hydroxylated (-111) surface of monoclinic HfO2 with 2.3 terminal and 2.3 bridging OH groups per nm², C atom (bonded to O and Co, and to O of the surface) of intact adsorbed Co(CO)3(NO), coverage 0.76 per nm² by PBEsol ΔSCF on r2SCAN+rVV10 geometries (remark: its lab check passed, but had no case like this; a bond of the surface opens; less sure, as electrons probably drifted into a level that the hole pulls down) → C 1s core ionization energy (relative to the vacuum level of the surface with no adsorbate, calibrated using one experimental peak) 292.36 eV
clean m-ZrO2(-111), C atom (bonded to 3 H and N; one of 6 alike) of intact adsorbed SiH(NMe2)3, coverage 0.75 per nm² by HSE06 ΔSCF on r2SCAN+rVV10 geometries (remark: its lab check passed, but had no case like this) → C 1s core ionization energy (relative to the vacuum level of the surface with no adsorbate, calibrated using one experimental peak) 290.59 eV
hydroxylated α-Al2O3(0001) surface with 15.3 bridging OH groups per nm², C atom (in a molecule with no bond to the surface; bonded to H and 2 C; one of 5 alike) of intact adsorbed PhSH, coverage 0.73 per nm² by r2SCAN ΔSCF on r2SCAN+rVV10 geometries (remark: its lab check passed, but had no case like this) → C 1s core ionization energy (relative to the vacuum level of the surface with no adsorbate, calibrated using one experimental peak) 289.40 eV
bare Co(0001) slab, C atom (in CH3; bonded to 3 H, and to 3 Co of the surface) of the adsorbed product of the step NMe2* → NMe* + CH3* (earlier: NMe2 is adsorbed alone), coverage 1.19 per nm² by r2SCAN ΔSCF on r2SCAN+rVV10 geometries (remark: its lab check passed, but had no case like this; the product may have lower forms) → C 1s binding energy (referenced to the Fermi level, calibrated to one measured line) 283.80 eV